crystal & symmetry & method & result \\
\hline
La2ZnRuO6 & R-3 & r²SCAN & La 5d orbital occupancy per atom 1.2; centre of gravity of the occupied La 5d states with respect to the top of the valence band -4.39 eV; La 4f orbital occupancy per atom 0.2; centre of gravity of the occupied La 4f states with respect to the top of the valence band -3.43 eV; Zn 3d orbital occupancy per atom 9.9; centre of gravity of the occupied Zn 3d states with respect to the top of the valence band -6.02 eV \\
In4Sn3Bi2 & C2/m & r2SCAN+rVV10 & In 5s orbital occupancy per atom 1.3; band center ε_5s − EF of occupied In states -4.98 eV; In 5p orbital occupancy per atom 1.8; band center ε_5p − EF of occupied In states -3.76 eV; Sn 5s orbital occupancy per atom 1.5; band center ε_5s − EF of occupied Sn states -6.82 eV \\
Hf2Mn2Si2C & C2/m & r²SCAN & Hf 5d orbital occupancy per atom 3.1; band center ε_5d − EF of occupied Hf states -3.09 eV; Mn 3d orbital occupancy per atom 5.9; band center ε_3d − EF of occupied Mn states -2.40 eV; Si 3p orbital occupancy per atom 3.0; band center ε_3p − EF of occupied Si states -3.93 eV \\
SmTiO3Cl & C2/m & r²SCAN & Sm 5d orbital occupancy per atom 1.2; centre of gravity of the occupied Sm 5d states with respect to the top of the valence band -2.26 eV; Ti 3d orbital occupancy per atom 1.9; centre of gravity of the occupied Ti 3d states with respect to the top of the valence band -2.62 eV; O 2p orbital occupancy per atom 4.9; centre of gravity of the occupied O 2p states with respect to the top of the valence band -1.71 eV \\
La2SbS5Br & Pnma & r²SCAN & La 5d orbital occupancy per atom 1.7; La 4f orbital occupancy per atom 0.2; centre of gravity of the occupied La 4f states with respect to the top of the valence band -1.32 eV; Sb 5s orbital occupancy per atom 1.8; centre of gravity of the occupied Sb 5s states with respect to the top of the valence band -8.07 eV; Sb 5p orbital occupancy per atom 2.4 \\
Ba6Te5Se & C2/m & r2SCAN+rVV10 & Se 4p orbital occupancy per atom 5.5; centre of gravity of the occupied Se 4p states with respect to the top of the valence band -1.19 eV \\
FrMgP & P4/nmm & r2SCAN+rVV10 & P 3p orbital occupancy per atom 4.9; centre of gravity of the occupied P 3p states with respect to the top of the valence band -1.23 eV \\
C14H13ClO4 & P-1 & r2SCAN+rVV10 & C 2p orbital occupancy per atom 2.7; centre of gravity of the occupied C 2p states with respect to the top of the valence band -4.65 eV; H 1s orbital occupancy per atom 0.7; centre of gravity of the occupied H 1s states with respect to the top of the valence band -4.70 eV; O 2p orbital occupancy per atom 4.5; centre of gravity of the occupied O 2p states with respect to the top of the valence band -3.76 eV \\
Ba6MgAu2 & Immm & r²SCAN & Ba 5p orbital occupancy per atom 6.0; band center ε_5p − EF of occupied Ba states -14.51 eV; Au 5d orbital occupancy per atom 9.8; band center ε_5d − EF of occupied Au states -4.59 eV \\
Ba2Ag4Ga3Sn & P-4m2 & r²SCAN & Ga 4p orbital occupancy per atom 2.6; band center ε_4p − EF of occupied Ga states -2.20 eV; Sn 5s orbital occupancy per atom 1.6; band center ε_5s − EF of occupied Sn states -7.17 eV; Sn 5p orbital occupancy per atom 3.1; band center ε_5p − EF of occupied Sn states -2.40 eV \\
Mg2Cu3Au4 & C2/m & r²SCAN & Cu 3d orbital occupancy per atom 9.8; band center ε_3d − EF of occupied Cu states -2.67 eV; Au 5d orbital occupancy per atom 9.8; band center ε_5d − EF of occupied Au states -5.09 eV \\
Sc3Ir2Ga & P4/mmm & r²SCAN & Sc 3d orbital occupancy per atom 1.9; band center ε_3d − EF of occupied Sc states -2.86 eV; Ir 5d orbital occupancy per atom 8.1; band center ε_5d − EF of occupied Ir states -3.25 eV; Ga 4s orbital occupancy per atom 1.2; band center ε_4s − EF of occupied Ga states -6.82 eV \\